First-principles data

HSE06 on r²SCAN geometries run on amorphous indium gallium zinc oxide with an atomic ratio of In:Ga:Zn = 2:1:1, In atom (bonded to 5 O at 2.11 to 2.37 Å), quenched structure 4, no defects (remark: such values missed their lab check, which had only other elements; a learned potential made the glass) finished: ¹¹⁵In quadrupolar coupling constant C_Q = -221 MHz
r²SCAN+rVV10 run on bare anatase TiO2(101), N atom (in C6H18HfN3; bonded to 2 C and Hf, and to Ti of the surface; one of 2 alike) of the adsorbed product of the step Hf(NMe2)4 → Hf(NMe2)3* + NMe2*, coverage 0.86 per nm² (remark: the product may have lower forms) finished: interatomic distance between bonded N and C atoms = 1.46 Å, interatomic distance between bonded N and Hf atoms = 2.25 Å, adsorbate–substrate bond distance d(N–Ti) = 2.13 Å, perpendicular height above the outermost heavy atom of the adsorbate-free substrate = 1.4 Å
DFT (r2SCAN) run on amorphous indium gallium zinc oxide with an atomic ratio of In:Ga:Zn = 2:2:1, O atom (bonded to 1 In and 2 Ga; 3.74 Å from the defect) at interstitial H (charge -1; as H on metal; nearest metals Ga at 1.8 Å, In at 1.9 Å, Ga at 2.8 Å, In at 3.1 Å and In at 3.3 Å) (remark: not checked against measurements; a learned potential made the glass; usually not the lowest form at this charge; without the cell's charged background, about 0.2 eV higher per unit of positive charge; with the core hole its sign may differ) finished: initial-state chemical shift of the O 1s binding energy from its mean in the defect-free film = -0.05 eV, change in the atom's initial-state O 1s binding energy on introducing the defect = -0.31 eV
DFT (r2SCAN) run on a-InGaZnO4 cooled at a rate of 270 × 10¹² K/s, O atom (bonded to 1 In and 3 Ga; 3.80 Å from the defect) at interstitial H (charge +1; as a hydroxyl; nearest metals Ga at 2.3 Å, Ga at 2.5 Å, In at 3.2 Å, Ga at 3.4 Å and In at 3.5 Å) (remark: such values missed their lab check; a learned potential made the glass; includes a lasting rearrangement of the glass) finished: C_Q (e²qQ/h) of ¹⁷O = -3.31 MHz, EFG asymmetry parameter η = 0.83
r²SCAN+rVV10 run on vacuum-separated HfO2 (112) slab containing 8 cation planes and constructed from the tetragonal structure (space group P42/nmc), 3 adsorbed NH3 per face per 36 Å² surface unit cell, indices based on a 3.6 × 3.6 × 5.2 Å unit cell (remark: not checked against measurements; the film left that phase as it relaxed, and what it became depends on the search) finished: ⟨q_Bader⟩ of cations in cation layer 1 (surface layer = 1, average of both faces) = 2.62 e, ⟨q_Bader⟩ of cations in cation layer 2 (surface layer = 1, average of both faces) = 2.65 e, ⟨q_Bader⟩ of cations in cation layer 3 (surface layer = 1, average of both faces) = 2.66 e, ⟨q_Bader⟩ of cations in cation layer 4 (surface layer = 1, average of both faces) = 2.66 e
DFT (PBEsol) run on wz-Al0.75Sc0.25N with Ti and compensating vacancies on 12.5% and 4.17% of the cation lattice sites, respectively, fully relaxed, single Al28Sc12Ti6N48 SQS, single domain (remark: the same calculation in r2SCAN+rVV10 missed its lab check; functionals disagree widely) finished: thin-film piezoelectric coefficient d33,f along c, substrate-clamped = 35.22 pm/V
r²SCAN+rVV10 run on pseudomorphic magnesium on TiN(111) with a complete oxygen monolayer in the next nitrogen sites, 3 monolayers (remark: an idealized termination) finished: surface work function = 3.86 eV, shortest bond from the contact layer to a substrate O atom = 2.14 Å, layer-resolved Hirshfeld spin moment per atom of the top layer, absolute value = 0.00 Bohr magnetons
transition-state theory on r²SCAN+rVV10 run on hydroxylated monoclinic ZrO2(-111), with 4.5 bridging OH per nm², reaction [C2H3O2]* + Hf(NMe2)4 → NMe2* + [C2H3O2]Hf(NMe2)3* (Hf(NMe2)4 = tetrakis(dimethylamido)hafnium) at a full inhibitor layer of acetic acid (bound by AcOH + OH* → C2H3O2* + H2O; 4.5 per nm²), 1.33 nm² cell, gas at 10 Pa (remark: not checked against measurements; from a constrained structure, not a true saddle; the constraint may raise the top; the top lies beyond the product, and no barrier on the way was located; with estimated vibrations) finished: log10(ν / s⁻¹) of the reaction out of the adsorbed state at 250 °C = 13.1